{"formula": "HfZrTiTe6", "sg": "P3m1", "case": "Y substituting for Hf, 1 in 4", "xc": "rVV10", "substitution energy [eV]": -0.8}
{"formula": "SrTeO3", "sg": "P21/c", "case": "S substituting for O (site 3 of 3), 1 in 24", "xc": "HSE", "substitution energy [eV]": 2.3}
{"formula": "Ga₂GeO₅", "sg": "#58", "case": "sulfur replacing oxygen (S_O) (site 2 of 4), 1 out of 20", "xc": "MACE-MPA-0+D3(BJ) (machine-learned potential)", "substitution energy [eV]": 2.9}
{"formula": "Ba₃Nb₂O₉Sr", "sg": "#164", "case": "chromium replacing niobium (Cr_Nb), 1 out of 4", "xc": "GGA-PBEsol", "substitution energy [eV]": 4.2}
{"formula": "Si", "sg": "Ia-3", "case": "Ir substituting for Si, 1 in 64", "xc": "HSE", "remark": "doubtful: it includes the strain energy of another functional's geometry", "substitution energy [eV]": -0.4}
{"formula": "Sr2CaPt4Ga3", "sg": "C222", "case": "Au substituting for Pt (site 3 of 3), 1 in 12", "xc": "r²SCAN", "substitution energy [eV]": 0.5}
{"formula": "Cr₄Cu₃O₁₂Y", "sg": "#204", "case": "manganese replacing chromium (Mn_Cr), 1 out of 8", "xc": "GGA-PBEsol", "substitution energy [eV]": 0.5}
{"formula": "W5MoIr5Cu", "sg": "Pm", "case": "Ta substituting for W (site 5 of 5), 1 in 10", "xc": "r²SCAN+SOC", "remark": "doubtful: it includes the strain energy of another functional's geometry", "substitution energy [eV]": -0.7}
{"formula": "Au₂Cu₃", "sg": "#83", "case": "platinum replacing gold (Pt_Au), 1 out of 12", "xc": "r²SCAN", "substitution energy [eV]": -0.4}
{"formula": "LaY2ScP4", "sg": "P2/m", "case": "Sn substituting for P (next to 1 La, 2 Sc and 3 Y), 1 in 16", "xc": "BLYP", "remark": "doubtful: it includes the strain energy of another functional's geometry", "substitution energy [eV]": 2.7}
{"formula": "WC-type molybdenum monocarbide", "case": "aluminum replacing molybdenum (Al_Mo), 1 out of 18", "xc": "PET-MAD-S 1.6 (machine-learned potential)", "substitution energy [eV]": 1.7}
{"formula": "Sc8Si3Te4Se", "sg": "R-3m", "case": "W substituting for Sc (next to 3 Si and 3 Te), 1 in 16", "xc": "GGA-PBEsol", "substitution energy [eV]": 3.2}
{"formula": "Ti2WAl", "sg": "Fm-3m", "case": "Hf substituting for Ti, 1 in 16", "xc": "r²SCAN", "substitution energy [eV]": 0.4}
{"formula": "CGaV₃", "sg": "#63", "case": "silicon replacing carbon (Si_C), 1 out of 6", "xc": "r²SCAN+SOC", "substitution energy [eV]": 3.6}
{"formula": "Ga3Al3PSb5", "sg": "Pmm2", "case": "Te substituting for Sb (site 4 of 5), 1 in 10", "xc": "GGA-PBEsol", "remark": "doubtful", "substitution energy [eV]": 0.2}
{"formula": "Tl2PdCl3Br", "sg": "Amm2", "case": "Zn substituting for Tl, 1 in 8", "xc": "GGA-PBEsol", "substitution energy [eV]": 1.4}
{"formula": "Al₃As₂Sb", "sg": "#1", "case": "germanium replacing aluminum (Ge_Al) (site 4 of 6), 1 out of 12", "xc": "SevenNet-0 (machine-learned potential)", "substitution energy [eV]": 0.9}
{"formula": "Cd2Zn3O5", "sg": "R-3m", "case": "Mg substituting for Zn (site 1 of 2), 1 in 12", "xc": "r²SCAN+rVV10", "substitution energy [eV]": -2.8}
{"formula": "Hf2Ti2Al3", "sg": "Cmmm", "case": "Na substituting for Hf, 1 in 8", "xc": "MACE-MPA-0 (machine-learned potential)", "substitution energy [eV]": 2.0}
{"formula": "BaHfO₈P₂", "sg": "#12", "case": "germanium replacing phosphorus (Ge_P), 1 out of 6", "xc": "r²SCAN", "substitution energy [eV]": 5.4}
{"formula": "alpha-silver gallium oxide", "case": "scandium replacing gallium (Sc_Ga), 1 out of 7", "xc": "rSCAN", "remark": "doubtful: it includes the strain energy of another functional's geometry", "substitution energy [eV]": -3.9}
{"formula": "AlAs₅B₂Ga₂", "sg": "#8", "case": "tellurium replacing boron (Te_B) (site 1 of 2), 1 out of 12", "xc": "GGA-PBEsol", "remark": "doubtful", "substitution energy [eV]": 2.0}
{"formula": "Ge₄SiSn", "sg": "#1", "case": "indium replacing tin (In_Sn) (next to 2 Ge and 2 Si), 1 out of 4", "xc": "PET-OMat-S (machine-learned potential)", "substitution energy [eV]": 0.4}
{"formula": "B₂Cu₅Pd₅", "sg": "#216", "case": "oxygen replacing boron (O_B), 1 out of 4", "xc": "HSE", "remark": "doubtful: it includes the strain energy of another functional's geometry", "substitution energy [eV]": 0.9}